Q: What does LAK on r2SCAN geometries give for an In atom (with a share of the trapped electrons; neighbours O at 2.08, 2.13, 2.20 and 2.24 Å; nearest metal Zn at 2.85 Å; 2.09 Å from the defect) at an O vacancy (charge 0; the missing O was bonded to 3 In; nearest metals In at 2.0 Å, In at 2.1 Å, In at 2.3 Å, In at 2.9 Å and Zn at 3.2 Å) in amorphous In-Ga-Zn-O (In:Ga:Zn = 10:1:1) (remark: such values missed their lab check, which had only other elements; a learned potential made the glass; it may ionize in a larger cell)?
A: The quadrupole coupling C_Q of ¹¹⁵In is -90 MHz and the field-gradient asymmetry η is 0.37.